Computed values

When ordered Sn0.5Si0.5O2 (space group P2) is calculated with MS2, the effective mass of electrons is 0.47 m₀.